DFT results

| Compound | Symmetry | Case | Theory | Holes' deformation potential [eV] |
|---|---|---|---|---|
| tetragonal LaTeCl | P4/nmm | - | strained cells' levels (r2SCAN, without spin-orbit coupling) | 1.0 |
| Ge8Se7S | P-1 | - | strained cells' levels (r2SCAN, without spin-orbit coupling) | 1.8 |
| orthorhombic Li<sub>2</sub>PtO<sub>2</sub> | Immm | - | strained cells' levels (r2SCAN, without spin-orbit coupling) | 2.2 |
| trigonal Bi<sub>4</sub>Al<sub>2</sub>S<sub>9</sub> | P-3c1 | - | strained cells' levels (r2SCAN, without spin-orbit coupling) | 1.8 |
| orthorhombic YWB<sub>4</sub> | Pbam | - | strained cells' levels (r2SCAN, without spin-orbit coupling) | 3.5 |
| orthorhombic Ga<sub>4</sub>Te<sub>3</sub> | Pnnm | - | strained cells' levels (r2SCAN, without spin-orbit coupling) | 3.7 |
| Ag2CdGeTe4 | I-4 | - | strained cells' levels (r2SCAN, without spin-orbit coupling) | 2.7 |
| Pb2MgO3 | Pnma | - | strained cells' levels (r2SCAN, without spin-orbit coupling) | 0.9 |
| trigonal BaCu<sub>2</sub>GeSe<sub>4</sub> | P3<sub>1</sub>21 | - | strained cells' levels (r2SCAN, without spin-orbit coupling) | 1.2 |
| monoclinic Ge<sub>2</sub>SiS<sub>6</sub> | C2/c | - | strained cells' levels (r2SCAN, without spin-orbit coupling) | 1.2 |
| triclinic Cu<sub>2</sub>ZnSiSe<sub>2</sub>S<sub>2</sub> | P1 | temperature: 300, bands: hse06, carriers: holes, doping: 19 | strained cells' levels (r2SCAN, without spin-orbit coupling) | 1.5 |
| rhombohedral Ba<sub>3</sub>In<sub>4</sub>O<sub>9</sub> | R32 | - | strained cells' levels (r2SCAN, without spin-orbit coupling) | 1.4 |
| ZrSnO3 | R-3 | - | strained cells' levels (r2SCAN, without spin-orbit coupling) | 1.9 |
| hexagonal AgScO<sub>2</sub> | P6<sub>3</sub>/mmc | temperature: 300, bands: hse06, carriers: holes, doping: 19 | strained cells' levels (r2SCAN, without spin-orbit coupling) | 2.6 |
| MgZn2P2 | P-3m1 | - | strained cells' levels (r2SCAN, without spin-orbit coupling) | 2.4 |
| rhombohedral Ca<sub>3</sub>SnSe<sub>4</sub> | R-3m | temperature: 600, bands: hse06, carriers: holes, doping: 19 | strained cells' levels (r2SCAN, without spin-orbit coupling) | 1.4 |
| LaCuTeS | P21/c | - | strained cells' levels (r2SCAN, without spin-orbit coupling) | 0.7 |
| Mg2ZnSeS2 | Cmc21 | - | strained cells' levels (r2SCAN, without spin-orbit coupling) | 1.9 |
| trigonal Na<sub>2</sub>CdTeS | P3m1 | - | strained cells' levels (r2SCAN, without spin-orbit coupling) | 1.9 |
| chalcopyrite ZnSiSb<sub>2</sub> | - | - | strained cells' levels (r2SCAN, without spin-orbit coupling) | 2.1 |
| tetragonal Ag<sub>2</sub>InAlSe<sub>4</sub> | I-4 | temperature: 600, bands: hse06, carriers: holes, doping: 19 | strained cells' levels (r2SCAN, without spin-orbit coupling) | 2.1 |
| HgBeSe2 | I-42d | - | strained cells' levels (r2SCAN, without spin-orbit coupling) | 1.5 |
| tetragonal Cd<sub>2</sub>GeSiP<sub>4</sub> | I-4 | temperature: 600, bands: hse06, carriers: holes, doping: 19 | strained cells' levels (r2SCAN, without spin-orbit coupling) | 1.0 |
| orthorhombic CsNO<sub>3</sub> (cesium nitrate) | Pmmn | - | strained cells' levels (r2SCAN, without spin-orbit coupling) | 0.9 |